Task: estimate the DFT (r2SCAN) result for Sr₂AlRuO₆ in Fm3̄m.
Answer: bulk modulus B 186 GPa

Q: What does DFT (r2SCAN) give for Sc₂RhPdGa₄ in Amm2?
A: The density of states at the Fermi level is 0.51 per eV per atom.

Q: What does r2SCAN + spin-orbit coupling give for YBO₃ in Cmcm?
A: The band gap E_g including spin-orbit coupling (r2SCAN) is 4.84 eV.

Task: estimate the DFT (r2SCAN) result for Ga₂SiO₄F₂ in Pnma.
Answer: shear modulus μ 89.6 GPa, Young's modulus E 224 GPa, ν 0.25, ρ 4.83 g/cm3, bulk modulus 149 GPa and universal elastic anisotropy index 0.18

Task: estimate the DFT (r2SCAN) result for TiPd₃Au₄ in Immm.
Answer: elastic constant C11 220 GPa, elastic constant C12 158 GPa, elastic constant C13 147 GPa, elastic constant C22 217 GPa, elastic constant C23 129 GPa and elastic constant C33 209 GPa

Q: What does DFT (r2SCAN) give for LaSc₅In₆ in Immm?
A: The plasma frequency ω_p is 2.94 eV, the square root of the mean-square Fermi velocity is 3.75 ×10⁵ m/s, the ρλ is 25.3 ×10⁻¹⁶ Ω m², the minimum plasma frequency is 2.70 eV, the maximum plasma energy ħω_p is 3.25 eV and the ρλ along the most favorable axis is 21.9 ×10⁻¹⁶ Ω m².

Task: estimate the DFT (r2SCAN) result for Mg₃Pd₂AuGa₃ in P6̄2m.
Answer: lightness in the CIE L*a*b* color space 87, CIELAB red-green coordinate a* 0.00, CIELAB b* 16 and chroma in the CIE L*a*b* colour space 16

Q: What does DFT (r2SCAN) give for TiPtCu in I4mm?
A: The ε″ (interband, 0.5 eV) is 0.30, the ε″ (interband, 0.75 eV) is 7.7, the ε″ (interband, 1 eV) is 22, the ε″ (interband, 1.25 eV) is 22, the ε″ (interband, 1.5 eV) is 22 and the ε″ (interband, 2 eV) is 15.

Task: estimate the DFT (r2SCAN) result for Ca₃Ni₆GaB₂ in R3̄m.
Answer: average atomic basin volume of calcium from Bader analysis 12.6 Å³, average atomic basin volume of nickel from Bader analysis 15.0 Å³, average atomic basin volume of gallium from Bader analysis 19.4 Å³ and average atomic basin volume of boron from Bader analysis 8.3 Å³

Task: estimate the DFT (r2SCAN) result for EuZnAsF in P4/nmm.
Answer: maximum spin moment within an atomic sphere 6.72 Bohr magnetons

Task: estimate the r2SCAN+rVV10 result for Y₄SnSe₂S in Imma.
Answer: ε″ (interband, 0.5 eV) 36, ε″ (interband, 0.75 eV) 18, ε″ (interband, 1 eV) 8.4, ε″ (interband, 1.25 eV) 7.7, ε″ (interband, 1.5 eV) 6.9 and ε″ (interband, 2 eV) 7.6

Task: estimate the r2SCAN+rVV10 result for PdSe₂O₅ in C2/c.
Answer: shortest Se–O bond length 1.68 angstrom and shortest Pd–O bond length 2.02 angstrom

Task: estimate the DFT (r2SCAN) result for ScNbO4 in C2/m.
Answer: electric field gradient V_zz at Sc -0.88 ×10²¹ V/m², scandium electric field gradient (EFG) asymmetry parameter 0.92, unsigned quadrupole coupling constant (QCC) of Sc 4.69 MHz, highest Sc NQR frequency 0.913 MHz, electric field gradient V_zz at Nb 1.90 ×10²¹ V/m² and niobium electric field gradient (EFG) asymmetry parameter 0.86

Q: What does DFT (r2SCAN) give for Rb₃Cd₂SnF₉ in P3̄m1?
A: The electron mass m* in the basal (ab) plane is 0.54 m0 and the effective mass of electrons along the crystallographic c axis is 0.48 m0.

Q: What does DFT (r2SCAN) give for Ni₂RhPt₃ in P4/mmm?
A: The computed band gap including spin-orbit coupling is 0.00 eV.

Q: What does DFT (r2SCAN) give for WPt4Cu in C2/m?
A: The ρλ product along the least favorable axis is 17.2 ×10⁻¹⁶ Ω m².

Q: What does hybrid DFT (HSE06) give for kaliochalcite (KCu₂H₃S₂O₁₀)?
A: The magnitude of the largest Cu magnetic moment within atomic spheres is 0.79 Bohr magnetons.

Q: What does DFT (r2SCAN) give for VFeRh₂ in I4/mmm?
A: The average atomic basin volume of vanadium from Bader analysis is 9.4 Å³, the average atomic basin volume of iron from Bader analysis is 10.8 Å³ and the average atomic basin volume of rhodium from Bader analysis is 16.4 Å³.

Task: estimate the DFT (r2SCAN) result for ScNiRhCu in Pmmm.
Answer: density of states at the Fermi level 0.58 per eV per atom

Q: What does r2SCAN+rVV10 give for Tl₂Ac₂ZrSe₆ in C2/m?
A: The shortest Zr–Se bond length is 2.73 angstrom, the shortest Ac–Se bond length is 3.08 angstrom and the shortest Tl–Se bond length is 3.21 angstrom.

Q: What does DFT (r2SCAN) give for Mg₆AgZn in I4/mmm?
A: The ΔH_f is -0.06 eV atom⁻¹.

Q: What does DFT (r2SCAN) give for Zr₃Ti₃Ge₂P in P6̄2m?
A: The elastic constant C11 is 272 GPa, the elastic constant C12 is 77.4 GPa, the elastic constant C13 is 99.8 GPa, the elastic constant C33 is 218 GPa and the elastic constant C44 is 110 GPa.

Task: estimate the DFT (r2SCAN) result for anilite Cu₇S₄.
Answer: elastic constant C11 129 GPa, elastic constant C12 65.2 GPa, elastic constant C13 79.5 GPa, elastic constant C22 127 GPa, elastic constant C23 77.0 GPa and elastic constant C33 111 GPa

Task: estimate the DFT (r2SCAN) result for CoNi₃ in Cmmm.
Answer: shear modulus μ 100 GPa, Young's modulus E 261 GPa, ν 0.30, ρ 9.22 g/cm3, bulk modulus 219 GPa and universal elastic anisotropy index 1.2